DFT results

Crystal, Case, Method, Remark, Result
excess carbon atom in a-TiSi, "in one cell, at the highest saddle of the easiest endless path, with nearby atoms Si 1.80, Ti 1.99, Ti 2.12, Ti 2.15 Å away, without zero-point energy", DFT-r2SCAN, not checked against measurements; for H in metallic glasses such barriers are mostly above the measured ones; a learned potential made the glass, "activation energy of permeation (per atom, from diamond) 1.50 eV; diffusion activation energy 2.26 eV"
excess carbon atom in a-W2N, "averaged over structural models, ZPE neglected", DFT-r2SCAN, not checked against measurements; for H in metallic glasses such barriers are mostly above the measured ones; a learned potential made the glass, "activation energy of permeation (per atom, from diamond) 2.04 eV"
excess oxygen atom in a-W2C, "in one cell, at the highest saddle of the easiest endless path, with nearby atoms W 1.95, W 1.99, W 2.07, W 2.38, W 2.47 Å away, without zero-point energy", DFT-r2SCAN, not checked against measurements; for H in metallic glasses such barriers are mostly above the measured ones; a learned potential made the glass, E_a per atom for permeation from triplet O2(g) 0.26 eV; diffusion activation energy 2.27 eV
excess chlorine atom in a-Ta2N, "in one cell, at the highest saddle of the easiest endless path, with nearby atoms Ta 2.37, Ta 2.37, Ta 2.37, Ta 2.38, Ta 2.63, Ta 2.78 Å away, without zero-point energy", DFT-r2SCAN, not checked against measurements; a cell of the glass isn't fully settled; for H in metallic glasses such barriers are mostly above the measured ones; a learned potential made the glass, "E_a,perm (per atom, vs. Cl2 gas) 2.85 eV; diffusion activation energy 3.64 eV"
excess nitrogen atom in a-WN, "in one cell, at the highest saddle of the easiest endless path, with nearby atoms W 1.95, W 2.01, W 2.08, N 2.16, W 2.26 Å away, without zero-point energy", PBEsol on rescaled r2SCAN geometries, "not checked against measurements; a saddle's energy may be too low, if the glass itself settled; one hop may have a higher saddle; exchange with the host's own atoms wasn't searched, and may be easier; for H in metallic glasses such barriers are mostly above the measured ones; a learned potential made the glass", "E_a,perm (per atom, vs. N2 gas) 1.67 eV; diffusion activation energy 2.38 eV"
an extra O atom in amorphous W36Si14N50, "in one cell, at the highest saddle of the easiest endless path, with nearby atoms W 2.01, W 2.03, W 2.06, Si 2.11, N 2.23 Å away, without zero-point energy", DFT-r2SCAN, not checked against measurements; for H in metallic glasses such barriers are mostly above the measured ones; a learned potential made the glass, E_a per atom for permeation from triplet O2(g) -0.54 eV; diffusion activation energy 3.82 eV
excess chlorine atom in a-Ti35Si22N43, "in one cell, at the highest saddle of the easiest endless path, with nearby atoms Si 2.52, Ti 2.54, N 2.60, Si 2.61, Ti 2.61, Ti 2.62, N 2.64, N 2.81, N 2.87, Ti 3.02 Å away, without zero-point energy", DFT-r2SCAN, not checked against measurements; the chain of hops may not join up in DFT; for H in metallic glasses such barriers are mostly above the measured ones; a learned potential made the glass, "E_a,perm (per atom, vs. Cl2 gas) 1.85 eV"
excess oxygen atom in a-Ti35Al15N50, "averaged over structural models, ZPE neglected", DFT-r2SCAN, "not checked against measurements; the glass itself settled at a saddle, which makes this unsure; leaves out a cell with no converged saddle; for H in metallic glasses such barriers are mostly above the measured ones; a learned potential made the glass", E_a per atom for permeation from triplet O2(g) -1.83 eV